Calculated properties

* elementary step CH₃OH* → CH₃O* + H* on the Ru(0001) surface precovered by 1.9 chd nm⁻², 1.59 nm² cell, chd: 1,3-cyclohexadiene: optB88-vdW//rev-vdW-DF2 (remark: the same calculation in rev-vdW-DF2 missed its lab check on clean surfaces' barriers; any barrier to entering the layer is left out) apparent activation energy relative to the gas-phase reactant -0.07 eV